Simulation summary

Crystal, Space group, Case, Functional, Remark, Substitution energy [eV]
half-Heusler ScAuSn, -, "As(Sn) center, 1/8 substitution", PBEsol, -, 0.7
In4P3As, Pm, "N substituting for P (site 3 of 3), 1 in 12", PET-OMat-S (machine-learned potential), -, 1.2
triclinic Ge2BiSb3Te8, #1, "B(Ge) center (site 2 of 2), 1/4 substitution", PBE, -, 1.7
MgZn7O8, Amm2, "Ag substituting for Zn (site 3 of 4), 1 in 14", MACE-MPA-0+D3(BJ) (machine-learned potential), -, 3.4
HfZr3O8, P-4m2, "Y substituting for Zr (site 2 of 2), 1 in 12", PBE, -, 2.2
Hf2Zr3S10, -, "Se(S) center (site 2 of 5) in a sheet, 1/20 substitution", PBE, -, 0.3
cubic Zn4SeS3, #215, "Mg(Zn) center, 1/16 substitution", PBEsol, -, -1.1
Al2O3, R3m, "Zn substituting for Al (6-fold site), 1 in 14", PBEsol, -, 5.4
monoclinic CdSn2O3, #12, "F(O) center (next to 1 Cd and 3 Sn), 1/18 substitution", r²SCAN+rVV10, doubtful: it includes the strain energy of another functional's geometry, 0.1
orthorhombic LuSc2F9, #65, "Bi(Sc) center, 1/4 substitution", PBEsol, -, 6.6
trigonal Pb2SnSe3, #164, "Au(Sn) center, 1/4 substitution", SevenNet-l3i5 (machine-learned potential), -, 1.4
alpha-quartz silica, #152, "N(O) center, 1/18 substitution", SevenNet-l3i5+D3(BJ) (machine-learned potential), -, 5.4
rhombohedral Ti2CN, #166, "P(C) center, 1/7 substitution", PBE, doubtful: it includes the strain energy of another functional's geometry, 1.7
rhombohedral MgZnO2, #166, "N(O) center, 1/14 substitution", LDA, doubtful: it includes the strain energy of another functional's geometry, 5.3
Pb2SSe, P4mm, "Sn substituting for Pb (next to 2 S and 4 Se), 1 in 16", MACE-MPA-0 (machine-learned potential), -, 0.2
orthorhombic W4GeSi7, #38, "In(Si) center (site 1 of 5), 1/21 substitution", r²SCAN, -, 2.2